| Crystal | Case | Theory | Remark | Segregation energy from a substitutional site in bulk Mo (negative if bound) [eV] |
|---|---|---|---|---|
| P impurity at the Sigma 3 (112) symmetric tilt boundary about [1-10] in bcc Mo | Mo-site substitution at the site of greatest compression, GB area per solute 0.73 nm² | DFT-r2SCAN | this method missed its lab check | 0.01 |